{"formula": "orthorhombic C3TaTi2", "sg": "Immm", "xc": "rMS-RPBEl", "density of states within about 0.2 eV of the Fermi energy [states/eV per atom]": 0.257}
{"formula": "tetragonal Cu2RuTa", "sg": "I4/mmm", "xc": "PBEsol", "density of states within about 0.2 eV of the Fermi energy [states/eV per atom]": 0.394, "average electron speed at the Fermi level [10⁵ m/s]": 4.434, "isotropic shear modulus μ (Hill approximation) [GPa]": 76.97, "modulus of elasticity (Hill average) [GPa]": 207.5, "elastic stiffness c11 [GPa]": 309.3, "elastic stiffness c12 [GPa]": 242.2}
{"formula": "MgLu3C", "sg": "Pm-3m", "case": "on the lattice of MgY3C", "xc": "PBEsol", "density of states within about 0.2 eV of the Fermi energy [states/eV per atom]": 1.138}
{"formula": "Ti2Pt2Ni2InAl", "sg": "P-4m2", "xc": "LDA", "density of states within about 0.2 eV of the Fermi energy [states/eV per atom]": 0.802}
{"formula": "rhombohedral CSnTa2", "sg": "R-3m", "xc": "PBEsol", "density of states within about 0.2 eV of the Fermi energy [states/eV per atom]": 0.563, "average electron speed at the Fermi level [10⁵ m/s]": 5.433, "elastic stiffness c11 [GPa]": 290.3, "elastic stiffness c12 [GPa]": 131.7, "elastic stiffness c13 [GPa]": 129.5, "elastic stiffness c33 [GPa]": 278.4}
{"formula": "Ti2InN", "sg": "R-3m", "xc": "r2SCAN+SOC", "density of states within about 0.2 eV of the Fermi energy [states/eV per atom]": 0.592, "average electron speed at the Fermi level [10⁵ m/s]": 2.609}
{"formula": "Nb3Co2Cu", "sg": "P-3m1", "case": "+2% uniaxial strain along [11-20], other dimensions held", "xc": "r2SCAN+rVV10", "density of states within about 0.2 eV of the Fermi energy [states/eV per atom]": 0.830, "elastic strain energy [meV/atom]": 5.253, "applied uniaxial stress (σ > 0 for tension) [GPa]": 5.784}
{"formula": "TiAu2", "sg": "I4/mmm", "xc": "SCAN+rVV10", "density of states within about 0.2 eV of the Fermi energy [states/eV per atom]": 0.466, "average electron speed at the Fermi level [10⁵ m/s]": 2.679, "spin polarization around the Fermi energy [%]": 49.12, "largest local magnetic moment (spin contribution) [μB]": 0.300}
{"formula": "tetragonal C2SiTa2V", "sg": "I4mm", "xc": "HSE06", "density of states within about 0.2 eV of the Fermi energy [states/eV per atom]": 0.314}
{"formula": "orthorhombic AgAu6Li", "sg": "Cmmm", "xc": "HSE03+SOC", "density of states within about 0.2 eV of the Fermi energy [states/eV per atom]": 0.239}
{"formula": "SnPt2Se6", "sg": "P-3m1", "case": "+1.5% biaxial strain in the (0001) plane", "xc": "r2SCAN+D3(BJ)", "density of states within about 0.2 eV of the Fermi energy [states/eV per atom]": 0.106, "elastic strain energy [meV/atom]": 5.089, "mean in-plane stress (negative in compression) [GPa]": 2.345}
{"formula": "hexagonal BaIn2", "sg": "P6/mmm", "xc": "PBEsol", "density of states within about 0.2 eV of the Fermi energy [states/eV per atom]": 0.848, "average electron speed at the Fermi level [10⁵ m/s]": 3.271, "isotropic shear modulus μ (Hill approximation) [GPa]": 18.28, "modulus of elasticity (Hill average) [GPa]": 45.81, "elastic stiffness c11 [GPa]": 75.27, "elastic stiffness c12 [GPa]": 23.11}
{"formula": "SbRh3", "sg": "Pm-3m", "case": "+1.2% biaxial strain in the (001) plane", "xc": "HSE06", "density of states within about 0.2 eV of the Fermi energy [states/eV per atom]": 0.255, "average electron speed at the Fermi level [10⁵ m/s]": 4.973, "elastic strain energy [meV/atom]": 5.158, "mean in-plane stress (negative in compression) [GPa]": 4.512}
{"formula": "CaMg2Ag2", "sg": "I4/mmm", "case": "+1% biaxial strain in the (100) plane", "xc": "HSE06", "density of states within about 0.2 eV of the Fermi energy [states/eV per atom]": 0.401}
{"formula": "tetragonal HfLuNZr2", "sg": "P4/mmm", "xc": "MS2", "density of states within about 0.2 eV of the Fermi energy [states/eV per atom]": 0.936}
{"formula": "orthorhombic BaMnOP2Ti", "sg": "Pmmm", "case": "on the lattice of BaTiMnAs2O", "xc": "BEEF-vdW", "density of states within about 0.2 eV of the Fermi energy [states/eV per atom]": 0.470, "spin polarization around the Fermi energy [%]": 6.17, "largest local magnetic moment (spin contribution) [μB]": 3.351}